First-principles data

With PW91, we obtain for bismuth replacing tin in NaSnP [P6₃mc, no. 186] (1 of 8 replaced) (remark: doubtful: it includes the strain energy of another functional's geometry) a substitution energy of 0.84 eV.
Calculations on a 2D sheet of BiSbTe₃ [R3m, no. 160] (3 layers thick) with PBE0@PBE (remark: doubtful) yield an ionization energy of 4.96 eV.
With SCAN, we obtain for ZrNi₂ [Fd-3m, no. 227] a density of states within about 0.4 eV of the Fermi level of 0.877 states/eV per atom.
With DFT (LDA), we obtain for Sn₂AsBr [Pmn2₁, no. 31] (remark: doubtful: the gap is so narrow that the bands may be inverted) a mean electron effective mass of 0.21 m_e.